Simulation summary

TiPd2O6 (P-31m) / HSE06 / elastic constant C33: 270.9 GPa / elastic constant C44: 161.6 GPa / Poisson's ratio (Hill average): 0.283 / longitudinal speed of sound in a polycrystal: 7.911 km/s / transverse speed of sound in a polycrystal: 4.349 km/s / elastic Debye temperature: 665.6 K